Simulation summary

Q: What does DFT (r2SCAN) give for MgHgTe2 [Pmn21, #31]?
A: The energy relative to the I-42d order is -2.543 meV/atom.

Q: What does HSE06+BSE give for face-centered cubic Rn?
A: The binding energy of the lowest direct exciton is 1.139 eV, the energy of the lowest bright exciton is 4.932 eV, the onset of strong absorption (10 per μm) is 4.713 eV, the reflectance at 589 nm is 6.955 % and the refractive index at 589 nm is 1.716.

Task: estimate the DFT (r2SCAN) result for Cu2SiTe3 [Imm2, #44].
Answer: formation energy -0.1 eV/atom

Q: What does DFT (r2SCAN) give for TiNi2Pt [P4/mmm, #123] (-1.5% (001) biaxial strain)?
A: The volume is 13 Å³/atom.

Q: What does DFT-LDA give for CaTiIrAl [F-43m]?
A: The bulk modulus is 141 GPa.

Task: estimate the DFT (PBEsol) result for HfMn2P2 [I4/mmm, #139].
Answer: volume 13 Å³/atom

Q: What does SCAN give for NiRu7 [P-6m2, #187] (-1% (10-10) biaxial strain)?
A: The density of states within about 0.2 eV of the Fermi level is 1.043 states/eV per atom.

Task: estimate the DFT (r2SCAN) result for Cu2ZnGaTe4 [Ama2, #40].
Answer: density of states within about 0.4 eV of the Fermi level 0.324 states/eV per atom and energy relative to the I-42m order 6.586 meV/atom

Q: What does DFT (r2SCAN) give for TiCoRhSi [Cmmm, #65] (-1% (001) biaxial strain)?
A: The longest distance from Ti to its first shell of neighbours is 2.917 Å and the strain normal to the (001) plane is 0.675 %.

Q: What does DFT-LDA give for Ba3SiO [Pm-3m]?
A: The volume is 29 Å³/atom.

Q: What does rVV10 give for Mo3VS8 [Pmm2, #25]?
A: The lowest optical phonon at the zone centre (negative if imaginary) is 28.64 cm⁻¹.

Task: estimate the DFT (PBEsol) result for ErNiGa5 [P4/mmm, #123].
Answer: net magnetic moment 0.3 μB/atom